SrAl2SiO3N2 [P212121] | r2SCAN meta-GGA | shear modulus 57 GPa | E 150 GPa
Na2Sr6Ni [Fm-3m] | r2SCAN+rVV10 | shear modulus 7 GPa | E 18 GPa
delafossite CuInO2 [R-3m] | r2SCAN meta-GGA | shear modulus 40 GPa | E 109 GPa
MgSeO4 [Cmcm] | r2SCAN+rVV10 | shear modulus 49 GPa | E 120 GPa
HfTa2 [I4/mmm] | r2SCAN meta-GGA | shear modulus 57 GPa | E 152 GPa
CaAg2Ga [Pnma] | r2SCAN meta-GGA | shear modulus 23 GPa | E 61 GPa
LaMg4Sn2 [P42/mnm] | r2SCAN meta-GGA | shear modulus 33 GPa | E 81 GPa
MnTi3Se6 [R-3] | r2SCAN+rVV10 | shear modulus 40 GPa | E 96 GPa
HfTaVN [P4/nmm] | r2SCAN meta-GGA | shear modulus 65 GPa | E 179 GPa
CeRhAsN [P4/nmm] | r2SCAN meta-GGA | shear modulus 54 GPa | E 137 GPa
CrCoGe [P63/mmc] | r2SCAN meta-GGA | shear modulus 67 GPa | E 177 GPa
Nd2CuIn3 [P3m1] | r2SCAN meta-GGA | shear modulus 41 GPa | E 102 GPa
Co6Ni5 [P-1] | r2SCAN meta-GGA | shear modulus 96 GPa | E 252 GPa
CoMoTeO6 [P21212] | r2SCAN+U+rVV10 | shear modulus 36 GPa | E 92 GPa
Sr16Ni15MnO48 [Cm] | r2SCAN+U | shear modulus 50 GPa | E 129 GPa
TaNi9Sb2 [P4/mmm] | DFT (PBEsol) | shear modulus 75 GPa | E 200 GPa